At the r²SCAN+rVV10 level, IrCuRb$_{2}$Cl$_{6}$ (space group P$\bar{3}$m1) shows an EFG tensor eigenvalue V$_{zz}$ for Ir of 1.79 ×10²¹ V/m², an asymmetry parameter of the electric field gradient at Ir of 0.00, a magnitude of C$_{Q}$(Ir) of 35.3 MHz and a highest NQR transition frequency for Ir of 17.6 MHz.